triclinic Al<sub>2</sub>Zn<sub>2</sub>Ag<sub>5</sub> [No. 2] was studied in r2SCAN, where its elastic tensor component C<sub>46</sub> equals -1.1 GPa. Within r2SCAN, Sr2CuGa3Al4 [P-4m2] is found to have an elastic tensor component C<sub>12</sub> of 35.1 GPa and an elastic tensor component C<sub>44</sub> of 19.7 GPa. tetragonal AgYCa<sub>2</sub> [No. 99] was studied in r2SCAN, where its elastic tensor component C<sub>33</sub> equals 35.8 GPa. Within r2SCAN, tetragonal Pt<sub>4</sub>PdSr<sub>2</sub>Si<sub>3</sub> [No. 115] is found to have an elastic tensor component C<sub>44</sub> of 13.4 GPa. monoclinic CaInP<sub>2</sub>O<sub>8</sub> [No. 12] was studied in r2SCAN, where its elastic tensor component C<sub>44</sub> equals 38.7 GPa and its elastic tensor component C<sub>35</sub> equals -0.2 GPa. tetragonal SnNi<sub>2</sub>LaP [No. 129] was studied in r2SCAN, where its elastic tensor component C<sub>44</sub> equals 23.0 GPa. Within r²SCAN+rVV10, ZrVS4 [C2/m] is found to have an elastic tensor component C<sub>46</sub> of -10.7 GPa. monoclinic Pd<sub>3</sub>ZnAg<sub>4</sub>O<sub>8</sub> [No. 12] was studied in r2SCAN, where its elastic tensor component C<sub>22</sub> equals 183 GPa.